| compound | space group | system | experiment | functional | calculated band gap [eV] |
|---|---|---|---|---|---|
| Y2AlSi2 | Immm, #71 | - | - | OFR2 | 0.00 |
| KCuSe | Cmcm, #63 | - | - | HSE06 hybrid DFT | 2.64 |
| Li3N | Pm-3m, #221 | uniaxial [001] strain of +1.5% | unstrained Li3N (P6/mmm): band gap 2.2 eV (300 K) | HSE06 hybrid DFT | 1.65 |
| Pd2CuSn4 | R-3m | at 4 GPa | - | HISS | 0.00 |
| ZrAu2Zn | P4/mmm, #123 | - | - | HISS | 0.00 |
| Ni3Ga2Al | P4/mmm, #123 | - | - | r2SCAN-L | 0.00 |
| Sr2CuO4 | I4/mmm | at 4 GPa | - | HSE06 hybrid DFT | 0.00 |
| ordered MgPbSe0.5Te1.5 | P-4m2, #115 | - | - | HSE06 hybrid DFT | 1.56 |